First-principles data

crystal	space group	case	functional	remark	formation enthalpy [eV]
NaCl-type calcium monotelluride	-	neutral Cu interstitial defect, 32-atom cell, Te-rich	DFT (PBE)	-	1.63
BaSrPI	No. 160	neutral antisite Sr on the Ba sublattice, 28-atom cell, from the pure elements	SevenNet-l3i5+D3(BJ) (machine-learned potential)	-	0.09
trisilver phosphate	No. 218	neutral H interstitial defect, 32-atom cell, from the pure elements	revPBE+D3(BJ)	doubtful: it includes the strain energy of another functional's geometry	0.92
LaSbTe	No. 129	neutral vacant La site, 24-atom cell, from the pure elements	DFT (PBEsol)	-	6.05